DFT results

PbZnCaAs<sub>2</sub> [P-3m1], (0001) surface plane by r2SCAN+rVV10 -> γ<sub>surf</sub> 0.20 J/m2
WNb<sub>3</sub>C<sub>4</sub> [Pm-3m], (100) surface plane by r2SCAN+rVV10 -> γ<sub>surf</sub> 1.80 J/m2